{"compound": "NiAg", "space_group": "#187", "method": "PBEsol", "formation enthalpy [eV/atom]": 0.28}
{"compound": "KAuF4", "space_group": "I4/mcm", "system": "neutral F interstitial, 24-atom cell", "method": "PBE", "largest atomic shift in the host crystal [Å]": 0.561}
{"compound": "Sn2ZrPtS4Se4", "system": "isolated sheet", "method": "r2SCAN+rVV10", "conduction band minimum below the vacuum level [eV]": 5.41}
{"compound": "FeNiB2", "space_group": "#31", "method": "r²SCAN", "formation enthalpy [eV/atom]": -0.21}
{"compound": "Zn3S2Se", "space_group": "#44", "system": "(100) surface plane, 7.7 Å slab", "method": "PBE0@PBE", "calculated E_g^dir [eV]": 4.196}
{"compound": "Co3Pd2", "space_group": "#139", "method": "MEAM (force field)", "bulk elastic modulus [GPa]": 258}
{"compound": "GaSb (gallium antimonide)", "space_group": "#119", "system": "(100) surface plane, 16.4 Å slab", "method": "LDA", "work function [eV]": 4.41, "measured": "GaSb (F-43m): work function 4 eV (single crystal, (100) face, p-type)"}
{"compound": "ordered Zr0.5Ti0.5H2", "space_group": "#12", "system": "neutral oxygen interstitial, 24-site supercell, all Δμ = 0 relative to the elemental phases", "method": "SevenNet-l3i5 (machine-learned potential)", "remark": "doubtful", "ΔE_f [eV]": -2.41}
{"compound": "NbSiC2", "space_group": "R3m", "system": "(11-20) surface, 6.4 Å film", "method": "PBE", "conduction band minimum below the vacuum level [eV]": 4.04}
{"compound": "ordered Sc0.25In0.25Al0.125Ga0.375N", "space_group": "#12", "method": "PET-MAD-S 1.6 (machine-learned potential)", "bulk elastic modulus [GPa]": 226}
{"compound": "ZnTe", "space_group": "F-43m", "method": "MACE-MPA-0 (machine-learned potential)", "bulk elastic modulus [GPa]": 46, "measured": "bulk modulus 51 GPa (cubic ZnS type, mean cation polyhedral modulus, equals crystal's by symmetry)"}
{"compound": "Al2Se3", "space_group": "Cc", "system": "(010) surface, 13.4 Å film", "method": "LDA", "remark": "doubtful: it includes the strain energy of another functional's geometry", "E_surf [J/m^2]": 0.50}
{"compound": "Zn2SSe", "space_group": "P3m1", "system": "neutral Zn vacancy (next to 3 S and 1 Se), 36-atom cell, from the pure elements", "method": "MACE-MPA-0 (machine-learned potential)", "ΔE_f [eV]": 2.68}
{"compound": "LaYSc2O6", "space_group": "#8", "method": "LDA", "remark": "without LO-TO splitting", "highest-frequency Γ mode without LO–TO splitting [1/cm]": 657}
{"compound": "LiSrTiH6", "space_group": "#216", "system": "zinc at the lithium position, site fraction 1/4", "method": "r2SCAN+rVV10", "calculated HOMO-LUMO gap [eV]": 0.000}
{"compound": "GaAs (gallium arsenide)", "system": "(110)-oriented film, slab thickness of about 10 Å", "method": "PBE", "conduction band minimum below the vacuum level [eV]": 4.08}